Formula, Case, Theory, Remark, "Energy change from the stoichiometric interface (relative to N2 at 0 K, uncorrected) [eV per N removed]"
a shorted capacitor of wurtzite Al0.67Sc0.33N (0001) between Mo(110) electrodes, "8 cation planes thick, ordered alloy with zigzag chains of the rarer cation, bcc Mo strained to fit the film, abrupt single-domain model, with 1/3 N removed for each outermost cation at its top interface, polarized toward the top interface", PBEsol on r2SCAN+rVV10 geometries, not checked against measurements; includes any change in the interface's reconstruction, 2.67